First-principles data

| Formula | Symmetry | Functional | Bulk modulus B0 [GPa] |
|---|---|---|---|
| trirutile-type Ta2NiO6 | - | r²SCAN+U+rVV10 | 216 |
| rhombohedral AlBiO3 | - | r²SCAN | 133 |
| PtUSi | No. 12 | r²SCAN | 127 |
| Ga2Ni4Pr3 | No. 12 | r²SCAN | 92 |
| Li8NiTa7O24 | P1 | r²SCAN | 82 |
| CaCrTeO6 | P312 | r²SCAN+rVV10 | 117 |
| GeSi2S6 | No. 122 | r²SCAN+rVV10 | 31 |
| Nb3HfC4 | No. 12 | r²SCAN | 295 |
| SrGe7P10 | No. 1 | GGA-PBEsol | 47 |
| Zr4MgN5 | No. 87 | r²SCAN | 243 |
| A15 AuTi3 | - | r²SCAN | 145 |
| CaNi4Ga2 | I4/mcm | r²SCAN | 130 |